Simulation summary

formula, space group, system, method, remark, ΔE_sub [eV]
MgCu2SiSe4, Pmn21, "C substituting for Se (site 3 of 3), 1 in 16", GGA-PBEsol, -, 3.6
Sr2SnO4, P42/ncm, "Lu substituting for Sr, 1 in 8", r2SCAN+D3(BJ)-ATM, -, 0.6
orthorhombic CsC, Pnma, "substitutional boron impurity at the carbon site (B_{C}) (6-fold site), 1 of 16 replaced", HSE, -, 2.3
orthorhombic CdSe, Pmmn, "substitutional sulfur impurity at the selenium site (S_{Se}) (site 1 of 2), 1 of 12 replaced", r²SCAN, -, -0.1
monoclinic AsS2, P2_1, "substitutional vanadium impurity at the arsenic site (site 3 of 4), 1 of 8 replaced", rVV10, -, -0.9
trigonal InSnSb, P3m1, "substitutional lead impurity at the indium site (Pb_{In}), 1 of 9 replaced", optB88-vdW, doubtful: it includes the strain energy of another functional's geometry, 0.3
monoclinic ordered GeS0.375Se0.625, Pm, "substitutional arsenic impurity at the sulfur site (As_{S}) (site 2 of 3), 1 of 6 replaced", PET-OMat-S (machine-learned potential), doubtful: it includes the strain energy of another functional's geometry, 1.2
hexagonal La2PdSi3, P6/mmm, "substitutional arsenic impurity at the silicon site (As_{Si}), 1 of 12 replaced", optB88-vdW, doubtful: it includes the strain energy of another functional's geometry, -0.3
tetragonal ThRh2B2C, I4/mmm, "substitutional gallium impurity at the boron site (Ga_{B}), 1 of 10 replaced", OFR2, doubtful: it includes the strain energy of another functional's geometry, 1.8
La5Ag2Sn, I4/mcm, "K substituting for La (12-fold site), 1 in 20", r²SCAN, -, 1.2
cubic CaPtSi, P2_13, "substitutional gallium impurity at the silicon site (Ga_{Si}), 1 of 16 replaced", r²SCAN, doubtful, 0.4
InAl5, P4/mmm, "Zn substituting for Al (site 1 of 3), 1 in 20", MS-PBEl, "doubtful: the k-mesh, or the interpolation on it, may be too coarse", 0.0
monoclinic ordered BeSnP1.5As0.5, C2, "substitutional indium impurity at the tin site (In_{Sn}), 1 of 8 replaced", LAK, doubtful: it includes the strain energy of another functional's geometry, 0.3
SrBi2O6, P-31m, "V substituting for Bi, 1 in 6", HSE, -, -5.0
kesterite Cu2ZnGeS4, -, "substitutional rhenium impurity at the copper site (Re_{Cu}) (site 1 of 2), 1 of 10 replaced", MACE-MPA-0 (machine-learned potential), -, 3.1
tetragonal HfRh2Ga, P4/mmm, "substitutional gold impurity at the rhodium site (Au_{Rh}), 1 of 16 replaced", vdW-DF3-opt1, doubtful: it includes the strain energy of another functional's geometry, 1.9
trigonal InSiTe3, P-31m, "substitutional strontium impurity at the indium site (Sr_{In}), 1 of 6 replaced", PET-OMat-S+D3(BJ) (machine-learned potential), -, -1.9
rhombohedral Rh4SiP, R-3m, "substitutional carbon impurity at the phosphorus site (C_{P}), 1 of 4 replaced", GGA-PBEsol, -, 4.3
tetragonal LiAgGa2S4, I-4, "substitutional lead impurity at the silver site (Pb_{Ag}), 1 of 4 replaced", GGA-PBEsol, -, 1.8
orthorhombic Ta2Rh5Ni, Pbam, "substitutional iron impurity at the nickel site (Fe_{Ni}), 1 of 4 replaced", GGA-PBEsol, -, 0.4
rhombohedral Ta2Cr2O11, R-3m, "substitutional hydrogen impurity at the oxygen site (H_{O}) (site 3 of 3), 1 of 22 replaced", vdW-DF-C09, doubtful: it includes the strain energy of another functional's geometry, 3.3
wurtzite InN, P63mc, "Ag substituting for In, 1 in 18", DFT-LDA, doubtful: it includes the strain energy of another functional's geometry, 4.3
VMo7, R-3m, "Hf substituting for V, 1 in 4", HSE, doubtful: it includes the strain energy of another functional's geometry, 0.5
beta-MgMoO4, -, "substitutional nickel impurity at the molybdenum site (Ni_{Mo}) (site 2 of 2), 1 of 4 replaced", AM05, doubtful: it includes the strain energy of another functional's geometry, 10.2